Formula; System; Theory; Remark; Result
Ca-doped polar orthorhombic ZrO2 (Pca2₁) with Ca on 3.12% of cation sites and charge-compensating vacancies on 1.56% of O sites; (001) epitaxial film, biaxial strain of 0%, alloy modelled by one Zr31CaO63 SQS, spatially uniform switching by oxygen transit through the metal planes, via Pbcm; LDA; "the same calculation in r2SCAN+rVV10 missed its lab check; real films switch at far lower fields"; "intrinsic coercive field from the path's steepest slope (forward) 15.6 MV/cm; intrinsic coercive field from the path's steepest slope (backward) 15.6 MV/cm"
Si(100)-(2×1) slab fully H-capped at the dimers, one H per dimer atom; "etch step (*Ge)(*Si)(*SiH)SiH + HCl(g) → (*Ge)(*SiH)SiHCl + *SiH (HCl breaking the Si-Si back bond; Ge in place of one of the site's Si neighbours), in-plane supercell area: 1.18 nm2"; ωB97M-V//r2SCAN+rVV10; not checked against measurements; adsorption energy before reaction (negative if bound) -0.19 eV
atomic N on the GaN(0001) surface with its top Ga atoms 75% OH-capped and 25% H2O-capped; surface coverage 0.95 /nm²; rev-vdW-DF2//r2SCAN+rVV10; "not checked against measurements; the slab has an unscreened polarization field; the surface is metastable, as it has a lower form; at best metastable, as a reacted form is lower in r2SCAN+rVV10; a bond of the surface opens"; "adsorption energy (negative if bound) -1.35 eV; adsorption energy (against half a free N2 molecule) 3.81 eV"
amorphous In-Ga-Zn oxide (In:Ga:Zn = 2:1:2); "O atom (bonded to 3 In and 1 Zn; to 2 In and 1 Zn without the defect; 3.89 Å from the defect) at an O vacancy holding one H (charge +1; as H on metal; the missing O was bonded to 1 In and 2 Ga; nearest metals Ga at 2.1 Å, Ga at 2.4 Å, In at 2.7 Å, Zn at 3.2 Å and Zn at 3.2 Å)"; r2SCAN; "such values missed their lab check; a learned potential made the glass"; "quadrupole coupling C_Q of ¹⁷O -1.88 MHz; field-gradient asymmetry η 0.77"
SiH3_ad → SiH2_ad + H_ad on RhSi(011) (MnP-type, Si-terminated, axes b < a < c); -; optB88-vdW//rev-vdW-DF2; not checked against measurements; reaction energy (each species adsorbed separately) -0.14 eV
hydroxylated α-cristobalite SiO2(101) surface with a single-silanol density of 4.9 OH/nm²; "etch step (*CH2)2(*O)SiF + HF(g) → (*CH2)(*O)SiF2 + *CH3 (HF breaking the Si-C back bond; CH2 in place of two of the site's O neighbours), in-plane supercell area: 1.63 nm2"; r2SCAN+rVV10; not checked against measurements; "adsorption energy before reaction (negative if bound) -0.69 eV; reaction energy (from the separated reactants to the product) -1.07 eV"
gaseous ZrCp2Cl2; name: dichlorobis(cyclopentadienyl)zirconium; binary-encounter-Bethe (BEB) theory on Hartree-Fock orbitals with an ωB97M-V threshold; "not checked against measurements; Hartree-Fock's electronic state may differ from DFT's"; "total electron-impact ionization cross section at 70 eV 30.7 Å²; total electron-impact ionization cross section at 100 eV 29.8 Å²; total electron-impact ionization cross section at 200 eV 23.5 Å²; total electron-impact ionization cross section at 500 eV 13.7 Å²; total electron-impact ionization cross section at 1000 eV 8.32 Å²"
amorphous In-Zn oxide (In:Zn = 1:5); "Zn atom (bonded to 4 O; 3.64 Å from the defect) at an O vacancy holding one H (charge +1; as H on metal; the missing O was bonded to 1 In and 4 Zn; nearest metals Zn at 1.8 Å, Zn at 2.2 Å, In at 2.2 Å, Zn at 2.6 Å and Zn at 2.7 Å)"; HSE06 on r2SCAN geometries; "such values missed their lab check; a learned potential made the glass"; quadrupole coupling C_Q of ⁶⁷Zn -16.5 MHz
the reaction BH2N(C(CH3)(NCH(CH3)2))(CH(CH3)2)* → BHN(C(CH3)(NCH(CH3)2))(CH(CH3)2)* + H* on Cu(111); -; harmonic transition-state theory on RPBE//rev-vdW-DF2; the reactant is unbound in this method, so this means little; "log10 of the forward rate constant in s⁻¹ (200 °C) 8.3; log10 of the forward rate constant in s⁻¹ (300 °C) 9.2; log10 of the forward rate constant in s⁻¹ (400 °C) 9.8"
Cp adlayer on Si-terminated NiSi2(111); periodic surface cell of 1.54 square nanometres; RPBE//rev-vdW-DF2; not checked against measurements; "mean formation energy per adsorbate (0.7 per nm², against CH4(g) and H2(g)) 6.52 eV; mean formation energy per adsorbate (1.3 per nm², against CH4(g) and H2(g)) 6.82 eV; mean formation energy per adsorbate (2.0 per nm², against CH4(g) and H2(g)) 6.87 eV; mean formation energy per adsorbate (2.6 per nm², against CH4(g) and H2(g)) 6.90 eV; mean formation energy per adsorbate (3.9 per nm², against CH4(g) and H2(g)) 6.90 eV; mean formation energy per adsorbate (5.2 per nm², against CH4(g) and H2(g)) 7.52 eV"
dissociation of adsorbed CH3CH into adsorbed CH3 and adsorbed CH on the Ru/Si-terminated (110) surface of CsCl-type RuSi; -; rev-vdW-DF2; not checked against measurements; reaction energy (each species adsorbed separately) 0.33 eV
InEt3 adsorbed on amorphous InGaZnO4 with 6.9 OH per nm²; non-dissociative adsorption, θ = 0.86 nm⁻²; r2SCAN+rVV10; "one small patch, and a learned potential made the glass; the surface is metastable, as it has a lower form"; "shortest bond from adsorbate In to surface O 2.29 Å; largest change in In-C bond length on adsorption 0.029 Å"
an O vacancy near the interface of amorphous SiO2 on amorphous InGaZnO4; 6.4 Å into the amorphous InGaZnO4 from interface 1, total charge 0, reaction: the O vacancy + H2 → 2 H on its cations; r2SCAN+rVV10; "one path at one site in one model; may include a change elsewhere in the stack; the reactants have a lower arrangement; not checked against measurements"; energy of the initial state relative to the neutral site alone and H2 in the gas 1.23 eV
aqueous cleavage of the Hf-O bond of Hf(OH)3-OSi(OH)3 (a cluster model of a silicate of Hf) by water; microsolvated by 3 additional waters, hydrolysis in pure water; ωB97M-V/C-PCM//B3LYP-D4; "this method missed its lab check; the change with temperature is unreliable; the metal has fewer neighbors than in many solids, so may react far more easily than its film; the metal may hold too few waters; ωB97M-V's barriers on metals are below measured ones; forms with a further bridge, which can be much lower, were left out"; "log10 of the Eyring rate per bond in s⁻¹ (80 °C, in pure water) 3.0; log10 of the Eyring rate per bond in s⁻¹ (160 °C, in pure water) 4.7"
amorphous SiOCN with 11% H (modelled as Si40O40N18C10H14); one Cl2 molecule, at one cell's lowest site, centred 2.32 Å from the nearest atom of the undisturbed glass, closest contact Cl to H 2.40 Å; PBE0-D3(BJ) on r2SCAN+rVV10 geometries; "not checked against measurements; the glass is a bond-switching model; for the intact gas, which may also react with the glass"; solution energy (from the free gas, negative if bound) -0.40 eV
C2H6 on the 2×1 reconstructed Ge(100) surface terminated by one H per dimer atom; non-dissociative adsorption, θ = 0.78 nm⁻²; r2SCAN+rVV10; -; "net Bader charge on the adsorbate -0.02 e; vacuum level shift on adsorption -0.05 eV"